Calculated properties

We ran binary-encounter-Bethe (BEB) theory on Hartree-Fock orbitals with an ωB97M-V threshold on gaseous Ge(O)H (name: hydridooxogermanium) (remark: not checked against measurements; its ionization threshold is unsure) and found that its Maxwellian electron-impact ionization rate coefficient at Te = 2 eV is 1.8e-16 m³/s, its Maxwellian electron-impact ionization rate coefficient at Te = 3 eV is 1.4e-15 m³/s, its Maxwellian electron-impact ionization rate coefficient at Te = 5 eV is 7.9e-15 m³/s and its Maxwellian electron-impact ionization rate coefficient at Te = 10 eV is 3.8e-14 m³/s. When gaseous HfCl(OMe)2 (name: chlorodimethoxohafnium) is calculated with binary-encounter-Bethe (BEB) theory on Hartree-Fock orbitals with an ωB97M-V threshold (remark: not checked against measurements; Hartree-Fock's electronic state may differ from DFT's), the Maxwellian electron-impact ionization rate coefficient at Te = 2 eV is 8e-16 m³/s, the Maxwellian electron-impact ionization rate coefficient at Te = 3 eV is 4.4e-15 m³/s, the Maxwellian electron-impact ionization rate coefficient at Te = 5 eV is 2.3e-14 m³/s and the Maxwellian electron-impact ionization rate coefficient at Te = 10 eV is 1.1e-13 m³/s. When gaseous Rh(CO)3(NO) (name: tricarbonyl(nitrosyl)rhodium) is calculated with binary-encounter-Bethe (BEB) theory on Hartree-Fock orbitals with an ωB97M-V threshold (remark: not checked against measurements; its ionization threshold is unsure; Hartree-Fock's electronic state may differ from DFT's), the Maxwellian electron-impact ionization rate coefficient at Te = 2 eV is 4.5e-16 m³/s, the Maxwellian electron-impact ionization rate coefficient at Te = 3 eV is 2.9e-15 m³/s, the Maxwellian electron-impact ionization rate coefficient at Te = 5 eV is 1.7e-14 m³/s and the Maxwellian electron-impact ionization rate coefficient at Te = 10 eV is 8.8e-14 m³/s. We ran binary-encounter-Bethe (BEB) theory on Hartree-Fock orbitals with an ωB97M-V threshold on gaseous WF (name: tungsten monofluoride) (remark: not checked against measurements; its ionization threshold is unsure; Hartree-Fock's electronic state may differ from DFT's) and found that its Maxwellian electron-impact ionization rate coefficient at Te = 2 eV is 4.9e-16 m³/s, its Maxwellian electron-impact ionization rate coefficient at Te = 3 eV is 2.9e-15 m³/s, its Maxwellian electron-impact ionization rate coefficient at Te = 5 eV is 1.4e-14 m³/s and its Maxwellian electron-impact ionization rate coefficient at Te = 10 eV is 5.7e-14 m³/s. We ran binary-encounter-Bethe (BEB) theory on Hartree-Fock orbitals with an ωB97M-V threshold on gaseous Y(SMe)3 (name: tris(methanethiolato)yttrium) (remark: not checked against measurements; Hartree-Fock's electronic state may differ from DFT's) and found that its Maxwellian electron-impact ionization rate coefficient at Te = 2 eV is 1.1e-15 m³/s, its Maxwellian electron-impact ionization rate coefficient at Te = 3 eV is 7.8e-15 m³/s, its Maxwellian electron-impact ionization rate coefficient at Te = 5 eV is 4.3e-14 m³/s and its Maxwellian electron-impact ionization rate coefficient at Te = 10 eV is 2e-13 m³/s. When gaseous MoOBr3 (name: tribromooxomolybdenum) is calculated with binary-encounter-Bethe (BEB) theory on Hartree-Fock orbitals with an ωB97M-V threshold (remark: not checked against measurements; its ionization threshold is unsure; Hartree-Fock's electronic state may differ from DFT's), the Maxwellian electron-impact ionization rate coefficient at Te = 2 eV is 3.5e-16 m³/s, the Maxwellian electron-impact ionization rate coefficient at Te = 3 eV is 3.1e-15 m³/s, the Maxwellian electron-impact ionization rate coefficient at Te = 5 eV is 2.2e-14 m³/s and the Maxwellian electron-impact ionization rate coefficient at Te = 10 eV is 1.1e-13 m³/s. We ran binary-encounter-Bethe (BEB) theory on Hartree-Fock orbitals with an ωB97M-V threshold on gaseous RuCl(CO) (name: carbonylchlororuthenium) (remark: not checked against measurements; Hartree-Fock's electronic state may differ from DFT's; a ground state's spin is unsure) and found that its Maxwellian electron-impact ionization rate coefficient at Te = 2 eV is 3.3e-16 m³/s, its Maxwellian electron-impact ionization rate coefficient at Te = 3 eV is 2.5e-15 m³/s, its Maxwellian electron-impact ionization rate coefficient at Te = 5 eV is 1.6e-14 m³/s and its Maxwellian electron-impact ionization rate coefficient at Te = 10 eV is 7.7e-14 m³/s. We ran binary-encounter-Bethe (BEB) theory on Hartree-Fock orbitals with an ωB97M-V threshold on gaseous MgMeCl (name: chloro(methyl)magnesium) (remark: not checked against measurements) and found that its Maxwellian electron-impact ionization rate coefficient at Te = 2 eV is 2.5e-16 m³/s, its Maxwellian electron-impact ionization rate coefficient at Te = 3 eV is 2.2e-15 m³/s, its Maxwellian electron-impact ionization rate coefficient at Te = 5 eV is 1.4e-14 m³/s and its Maxwellian electron-impact ionization rate coefficient at Te = 10 eV is 7.1e-14 m³/s. When gaseous V(NH2) (name: amidovanadium) is calculated with binary-encounter-Bethe (BEB) theory on Hartree-Fock orbitals with an ωB97M-V threshold (remark: not checked against measurements; Hartree-Fock's electronic state may differ from DFT's), the Maxwellian electron-impact ionization rate coefficient at Te = 2 eV is 1.2e-15 m³/s, the Maxwellian electron-impact ionization rate coefficient at Te = 3 eV is 5.2e-15 m³/s, the Maxwellian electron-impact ionization rate coefficient at Te = 5 eV is 2e-14 m³/s and the Maxwellian electron-impact ionization rate coefficient at Te = 10 eV is 6.9e-14 m³/s. When gaseous CuS (name: copper monosulfide) is calculated with binary-encounter-Bethe (BEB) theory on Hartree-Fock orbitals with an ωB97M-V threshold (remark: not checked against measurements; Hartree-Fock's electronic state may differ from DFT's), the Maxwellian electron-impact ionization rate coefficient at Te = 2 eV is 4.5e-16 m³/s, the Maxwellian electron-impact ionization rate coefficient at Te = 3 eV is 2.8e-15 m³/s, the Maxwellian electron-impact ionization rate coefficient at Te = 5 eV is 1.4e-14 m³/s and the Maxwellian electron-impact ionization rate coefficient at Te = 10 eV is 6e-14 m³/s. When gaseous NbF2Cl (name: chlorodifluoroniobium) is calculated with binary-encounter-Bethe (BEB) theory on Hartree-Fock orbitals with an ωB97M-V threshold (remark: not checked against measurements; Hartree-Fock's electronic state may differ from DFT's), the Maxwellian electron-impact ionization rate coefficient at Te = 2 eV is 1.9e-16 m³/s, the Maxwellian electron-impact ionization rate coefficient at Te = 3 eV is 1.5e-15 m³/s, the Maxwellian electron-impact ionization rate coefficient at Te = 5 eV is 1e-14 m³/s and the Maxwellian electron-impact ionization rate coefficient at Te = 10 eV is 5.5e-14 m³/s. We ran binary-encounter-Bethe (BEB) theory on Hartree-Fock orbitals with an ωB97M-V threshold on gaseous NiBr(NH2) (name: amidobromonickel) (remark: not checked against measurements; its ionization threshold is unsure; Hartree-Fock's electronic state may differ from DFT's) and found that its Maxwellian electron-impact ionization rate coefficient at Te = 2 eV is 2.8e-16 m³/s, its Maxwellian electron-impact ionization rate coefficient at Te = 3 eV is 2.3e-15 m³/s, its Maxwellian electron-impact ionization rate coefficient at Te = 5 eV is 1.4e-14 m³/s and its Maxwellian electron-impact ionization rate coefficient at Te = 10 eV is 7e-14 m³/s.